Simulation summary

rhombohedral Zr$_{16}$GaY$_{15}$O$_{56}$ (space group R$\bar{3}$m) by r2SCAN => density ρ 5.42 g/cm^3, energy relative to competing phases 85 meV/atom, cohesive energy E$_{c}$ 7.26 eV atom⁻¹
trigonal Ga$_{3}$Zn$_{9}$Mo$_{2}$ (space group P$\bar{3}$m1) by r2SCAN => density ρ 7.43 g/cm^3, energy relative to competing phases -43 meV/atom, cohesive energy E$_{c}$ 2.48 eV atom⁻¹, DOS at the Fermi level 0.24 per eV per atom
monoclinic InCu$_{2}$Se$_{3}$ (space group Cc) by r2SCAN+rVV10 => density ρ 5.85 g/cm^3, energy relative to competing phases -6 meV/atom, cohesive energy E$_{c}$ 3.60 eV atom⁻¹, DOS at the Fermi level 0.46 per eV per atom
tetragonal GaNb$_{4}$B (space group P4/mcc) by PBEsol => density ρ 8.31 g/cm^3, energy relative to competing phases 26 meV/atom, DOS at the Fermi level 0.66 per eV per atom
tetragonal Ag$_{4}$Zr$_{3}$ (space group I4/mmm) by r2SCAN => density ρ 8.56 g/cm^3, energy relative to competing phases 8 meV/atom, cohesive energy E$_{c}$ 4.17 eV atom⁻¹, DOS at the Fermi level 0.41 per eV per atom
hexagonal GaY$_{2}$Se (space group P6$_{3}$/mmc) by r2SCAN+rVV10 => density ρ 5.42 g/cm^3, energy relative to competing phases 163 meV/atom, cohesive energy E$_{c}$ 4.90 eV atom⁻¹, DOS at the Fermi level 0.51 per eV per atom
double perovskite ReFeMn$_{2}$O$_{6}$ by r2SCAN+U => density ρ 6.90 g/cm^3, energy relative to competing phases 58 meV/atom
beta-K2SO4-type thallium(I) selenate by r2SCAN+rVV10 => density ρ 7.23 g/cm^3, energy relative to competing phases -38 meV/atom, cohesive energy E$_{c}$ 3.62 eV atom⁻¹; vs measured: density = 6.875 g/cm³ (orthorhombic, 298 K)